DFT results

formula	space group	system	theory	remark	formation energy [eV]
Ga<sub>3</sub>N<sub>2</sub>As	No. 156	neutral As vacancy defect (VAs) (site 1 of 2), 36-atom supercell, referenced to the pure elements	r2SCAN+SOC	doubtful: it includes the strain energy of another functional's geometry	-1.63
Sc2Pt3CuSi4	P-4m2	neutral Si interstitial, 40-atom cell, from the pure elements	DFT (r2SCAN)	-	2.41
Zr<sub>2</sub>WSi<sub>2</sub>	No. 127	neutral W vacancy defect (VW), 30-atom supercell, referenced to the pure elements	r2SCAN+SOC	doubtful: it includes the strain energy of another functional's geometry	2.03
ZrCu5	P6/mmm	neutral Cu vacancy (12-fold site), 36-atom cell, Cu-rich	DFT (r2SCAN)	-	1.12
Ba<sub>2</sub>SrB<sub>2</sub>O<sub>6</sub>	No. 12	neutral Cu interstitial (Cu<sub>i</sub>), 33-atom supercell, referenced to the pure elements	DFT-PBEsol	doubtful	4.45
ZrAuIn	No. 194	neutral Zr-on-Au antisite (ZrAu), 36-atom supercell, referenced to the pure elements	mBEEF	doubtful: it includes the strain energy of another functional's geometry	1.84
Y<sub>3</sub>Pd<sub>2</sub>In<sub>3</sub>	No. 157	neutral Y vacancy defect (VY), 24-atom supercell, referenced to the pure elements	hybrid DFT (HSE06)	doubtful: it includes the strain energy of another functional's geometry	3.12
Hf<sub>12</sub>Al<sub>3</sub>Sn	No. 123	neutral Hf vacancy defect (VHf) (site 4 of 5), 32-atom supercell, referenced to the pure elements	DFT (r2SCAN)	-	2.44
Pt<sub>2</sub>Se<sub>3</sub>Te	-	neutral Pt vacancy defect (VPt) (next to 5 Se and 1 Te) in a sheet, 24-atom supercell, referenced to the pure elements	rVV10	doubtful: the cell, or its vacuum, may be too small for this result	2.61
KCu3Se2	C2/m	neutral Se vacancy (6-fold site), 36-atom cell, from the pure elements	rVV10	doubtful: it includes the strain energy of another functional's geometry	1.87
Y2SbTe	R-3m	neutral Sb vacancy, 28-atom cell, from the pure elements	MS-B86bl	doubtful: it includes the strain energy of another functional's geometry	3.39
Sr2MgPd4Si3	P-4m2	neutral Mg-on-Si antisite (5-fold site), 40-atom cell, from the pure elements	DFT (r2SCAN)	-	0.53
CaRh<sub>3</sub>Sn<sub>2</sub>	No. 183	neutral Sn-on-Rh antisite (SnRh), 36-atom supercell, referenced to the pure elements	optB88-vdW	doubtful: it includes the strain energy of another functional's geometry	1.42
In4Ga2P3As3	Pm	neutral In-on-Ga antisite (next to 1 As and 3 P), 24-atom cell, from the pure elements	DFT (r2SCAN)	-	0.04
SnCuAg2Se4	I-42m, no. 121	neutral Ag_Sn, 32-atom supercell, elemental reference states	PET-OMat-S (machine-learned potential)	-	1.92
KNaTiF<sub>6</sub>	No. 149	neutral Cu interstitial (Cu<sub>i</sub>), 27-atom supercell, referenced to the pure elements	hybrid DFT (HSE06)	doubtful: it includes the strain energy of another functional's geometry	2.68
Zr<sub>6</sub>RhAs<sub>2</sub>	No. 157	neutral N interstitial (N<sub>i</sub>), 27-atom supercell, referenced to the pure elements	DFT (r2SCAN)	-	-1.67
MgPd<sub>2</sub>Ga	No. 123	neutral Mg vacancy defect (VMg), 32-atom supercell, referenced to the pure elements	DFT (r2SCAN)	-	1.73
MgPd<sub>5</sub>Zn<sub>2</sub>	No. 139	neutral Zn-on-Mg antisite (ZnMg), 32-atom supercell, referenced to the pure elements	hybrid DFT (HSE06)	doubtful: it includes the strain energy of another functional's geometry	0.65
TiTcPtAl	No. 216	neutral Pt vacancy defect (VPt), 32-atom supercell, referenced to the pure elements	DFT (r2SCAN)	-	4.66
CdSiAs<sub>2</sub>	No. 115	neutral Cd-on-As antisite (CdAs), 32-atom supercell, referenced to the pure elements	DFT (r2SCAN)	-	1.19
ZnIn<sub>2</sub>GeO<sub>6</sub>	No. 12	neutral Ge-on-In antisite (GeIn), 40-atom supercell, referenced to the pure elements	DFT (r2SCAN)	-	1.93
MgIr<sub>2</sub>In	No. 123	neutral Ir-on-In antisite (IrIn), 32-atom supercell, referenced to the pure elements	r2SCAN+SOC	-	1.44
KGa	No. 62	neutral H interstitial (H<sub>i</sub>), 32-atom simulation cell, Ga-rich chemical potentials	DFT-PBEsol	-	-0.03